First-principles data

a single interstitial Mg atom in a-WO3 (charge +2, mean over cells) was studied in PBEsol on r2SCAN geometries (remark: not checked against measurements; a learned potential made the glass; a saddle is unconfirmed), where its Em (10 Å, from lowest-energy site) equals 1.98 eV.
Within DD-PBE0 on HSE06 geometries, a silicon-on-hafnium substitution complexed with a zirconium-on-hafnium substitution (Si_Hf–Zr_Hf) in ferroelectric orthorhombic hafnium oxide (charge -1, spin 1/2, about C1 symmetry, nucleus: Hf with 7 O at 2.11 to 2.25 Å, 3.28 Å from the atom with the most spin) (remark: the electron may be partly the host's own; the isotropic part lacks core polarization) is found to have an isotropic hyperfine coupling constant of ¹⁷⁷Hf of 11.0 MHz and a dipolar ¹⁷⁷Hf hyperfine coupling constant T (A∥ = a_iso + 2T) of 0.81 MHz.
Within HSE, an iron-on-gallium substitution complexed with hydrogen at an interstitial site (Fe_Ga–H_i) in monoclinic gallium oxide (charge 0, spin 2, on the Ga site with 6 O at a mean 2.00 Å, about C1 symmetry, nucleus: Ga with 4 O at 1.81 to 1.86 Å, 3.38 Å from the atom with the most spin) (remark: the isotropic part lacks core polarization) is found to have an isotropic hyperfine parameter a(⁶⁹Ga) of 9.51 MHz and a dipolar hyperfine coupling T(⁶⁹Ga) (A∥ = A_iso + 2T) of 0.68 MHz.
Within r²SCAN, Si at the Cu(001)/TiN(001) coincidence interface (substituting on the most compressed Cu site, one solute atom per 0.83 nm², matched at 13:9 surface cells, rotated by 33.7°, TiN strained by 1.5% and 1.5%) (remark: not checked against measurements; an idealized interface, with no sites tried inside the TiN) is found to have an E_seg relative to a substitutional site in bulk Cu (negative if bound) of -0.20 eV.